DFT results

Task: estimate the r2SCAN on HSE06 geometries result for the (Ti(Ga) + V(Ga)) complex in beta-gallium oxide [C2/m, monoclinic] (charge +1, spin 1/2, on the Ga site with 4 O at a mean 1.84 Å and the Ga site with 4 O at a mean 1.84 Å, about C2 symmetry, nucleus: Ti with 6 O at 1.86 to 2.05 Å, part of the defect, 3.67 Å from the atom with the most spin) (remark: the ground state is unsure; may be spin-contaminated).
Answer: N↑ − N↓ in the atom's Voronoi cell 0.024 electrons

Q: What does DD-PBE0 on HSE06 geometries give for Zr(Hf) in ferroelectric orthorhombic hafnium oxide (charge -1, spin 1/2, about C1 symmetry, nucleus: Hf with 7 O at 2.07 to 2.34 Å, 3.27 Å from the atom with the most spin) (remark: the electron may be partly the host's own)?
A: The N↑ − N↓ in the atom's Voronoi cell is 0.098 electrons.

Q: What does DD-PBE0 on HSE06 geometries give for S on P's site next to S on P's site in zinc-blende GaP [F-43m] (charge +1, spin 1/2, about C2v symmetry, nucleus: P with 4 Ga at 2.35 to 2.36 Å, 9.75 Å from the atom with the most spin, mean of 2 alike) (remark: this charge is never the stable one)?
A: The N↑ − N↓ in the atom's Voronoi cell is 0.007 electrons.

Q: What does r2SCAN on HSE06 geometries give for the (Hf(La) + V(La)) complex in hexagonal lanthanum oxide (charge +1, spin 1/2, about C1 symmetry, nucleus: La with 7 O at 2.26 to 2.81 Å, 3.35 Å from the atom with the most spin) (remark: a lower, rearranged state exists)?
A: The N↑ − N↓ in the atom's Voronoi cell is 0.005 electrons.

Q: What does r2SCAN on HSE06 geometries give for the (Au(Si) + S(Si)) complex in silicon (Si) (charge +1, spin 1, about C3v symmetry, nucleus: Si with 4 Si at 2.33 to 2.36 Å, 3.81 Å from the atom with the most spin, mean of 3 alike) (remark: the ground state is unsure)?
A: The N↑ − N↓ in the atom's Voronoi cell is 0.005 electrons.

Q: What does PBEsol on HSE06 geometries give for the (Si(C) + Si(C)) complex in 4H-silicon carbide (4H polytype, charge +1, spin 1/2, on the hexagonal site of C and the hexagonal site of C, about Cs symmetry, nucleus: Si with 3 C at 1.86 to 1.87 Å and 1 Si at 2.22 Å, 2.22 Å from the atom with the most spin, mean of 2 alike)?
A: The N↑ − N↓ in the atom's Voronoi cell is 0.090 electrons.

Q: What does HSE give for Hg(Ga) in gallium nitride (GaN) (charge +1, spin 1, about Cs symmetry, nucleus: Hg with 4 N at 2.12 to 2.29 Å, part of the defect, 2.28 Å from the atom with the most spin)?
A: The N↑ − N↓ in the atom's Voronoi cell is 0.146 electrons, the integrated s spin density inside the atomic PAW sphere is -0.042 electrons, the atomic p spin population ρp (PAW sphere) is 0.056 electrons and the d contribution to the site's PAW-sphere spin magnetisation is 0.134 electrons.

Q: What does HSE give for the (Sc(Al) + V(N)) complex in aluminum nitride (AlN) (charge +2, spin 1/2, about Cs symmetry, nucleus: Sc with 3 N at 2.01 to 2.06 Å, part of the defect and with the most spin)?
A: The N↑ − N↓ in the atom's Voronoi cell is 0.243 electrons, the integrated s spin density inside the atomic PAW sphere is 0.016 electrons, the atomic p spin population ρp (PAW sphere) is 0.025 electrons and the d contribution to the site's PAW-sphere spin magnetisation is 0.072 electrons.

Task: estimate the HSE result for C on Si's site next to Zr on Si's site in α-quartz SiO2 [P3221] (charge +1, spin 1/2, about C1 symmetry, nucleus: Si with 4 O at 1.60 to 1.68 Å, 1.68 Å from the atom with the most spin).
Answer: N↑ − N↓ in the atom's Voronoi cell -0.007 electrons, integrated s spin density inside the atomic PAW sphere -0.004 electrons, atomic p spin population ρp (PAW sphere) -0.010 electrons and d contribution to the site's PAW-sphere spin magnetisation 0.001 electrons

Q: What does HSE give for the (O(P) + S(P)) complex in indium phosphide (InP) (charge +1, spin 1/2, about Cs symmetry, nucleus: In with 1 O at 2.31 Å and 3 P at 2.56 to 2.58 Å, 3.73 Å from the atom with the most spin) (remark: this charge is never the stable one)?
A: The N↑ − N↓ in the atom's Voronoi cell is 0.060 electrons, the integrated s spin density inside the atomic PAW sphere is 0.017 electrons, the atomic p spin population ρp (PAW sphere) is 0.040 electrons and the d contribution to the site's PAW-sphere spin magnetisation is -0.001 electrons.

Task: estimate the r2SCAN on HSE06 geometries result for Bi(Si) in disilicon dinitride oxide (Si2N2O) [Cmc21, orthorhombic] (charge 0, spin 1/2, about C1 symmetry, nucleus: O with 1 Si at 1.63 Å and 1 Bi at 2.10 Å, with the most spin).
Answer: N↑ − N↓ in the atom's Voronoi cell 0.284 electrons

Q: What does r2SCAN on HSE06 geometries give for the (F(O) + H(i)) complex in zircon-type hafnium silicate (charge -1, spin 1/2, about C1 symmetry, nucleus: Si with 1 H at 1.47 Å, 3 O at 1.65 to 1.67 Å and 1 F at 1.98 Å, 3.59 Å from the atom with the most spin) (remark: this charge is never the stable one)?
A: The N↑ − N↓ in the atom's Voronoi cell is 0.021 electrons.

Q: What does PBEsol on HSE06 geometries give for Ca on Y's site next to Hf on Y's site in cubic Y2O3 [Ia-3] (charge -1, spin 1/2, on the Y site with 6 O at a mean 2.28 Å and the Y site with 6 O at a mean 2.28 Å, about C1 symmetry, nucleus: Y with 6 O at 2.24 to 2.38 Å, 3.8 Å from the atom with the most spin)?
A: The N↑ − N↓ in the atom's Voronoi cell is 0.133 electrons.

Q: What does r2SCAN on HSE06 geometries give for the (La(Zr) + H(i)) complex in ordered Hf0.5Zr0.5O2 [Pc, monoclinic] (polar orthorhombic phase, Hf and Zr in alternate (001) planes, charge -1, spin 1/2, about C1 symmetry, nucleus: La with 8 O at 2.21 to 2.93 Å and 1 H at 2.94 Å, part of the defect, 4.03 Å from the atom with the most spin) (remark: this charge is never the stable one)?
A: The N↑ − N↓ in the atom's Voronoi cell is 0.002 electrons.

Q: What does HSE give for Cd on Si's site in beta-Si3N4 [P63/m] (charge -1, spin 1/2, about Cs symmetry, nucleus: Si with 4 N at 1.73 to 1.74 Å, 3.3 Å from the atom with the most spin, mean of 2 alike)?
A: The N↑ − N↓ in the atom's Voronoi cell is -0.001 electrons.

Q: What does r2SCAN on HSE06 geometries give for the (C(B) + V(B)) complex in h-boron nitride [P63/mmc, hexagonal] (at the measured lattice, charge -1, spin 1/2, about Cs symmetry, nucleus: C with 3 N at 1.27 to 1.42 Å, part of the defect, 3.0 Å from the atom with the most spin)?
A: The N↑ − N↓ in the atom's Voronoi cell is -0.001 electrons.

Q: What does DD-PBE0 on HSE06 geometries give for the (Ga(As) + O(As)) complex in gallium arsenide (GaAs) (charge 0, spin 1/2, about C1 symmetry, nucleus: Ga with 1 Ga at 2.37 Å and 3 As at 2.46 to 2.48 Å, 2.37 Å from the atom with the most spin)?
A: The N↑ − N↓ in the atom's Voronoi cell is 0.003 electrons.